Calculated properties

the gas-phase protolysis TiCl3I + HI → TiCl2I2 + HCl; ωB97X-D3(BJ); Ti-I distance (new bond in the first product): 2.49 Å; Ti-I Mayer bond order (new bond in the first product): 1.31; Hirshfeld charge on the Ti in the first product: 0.29 e; H-Cl distance (new bond in the second product): 1.28 Å; H-Cl Mayer bond order (new bond in the second product): 0.99